Calculated properties

At the HSE06 hybrid DFT level, Cs₂BaGe₄ [P3m1, trigonal] shows a calculated energy gap of 0.94 eV.
At the HSE06 hybrid DFT level, K₂O [C2/m, monoclinic] shows a total magnetic moment per atom of 0.00 μ_B/atom.
At the r2SCAN meta-GGA level, MgCrB4 [P6/mmm] shows an enthalpy of formation of -0.27 eV atom⁻¹.
At the r2SCAN+U level, CoMnO4 [I41md] shows a ρ of 5.53 g/cc and an energy above the lowest-energy combination of other phases of 94 meV per atom.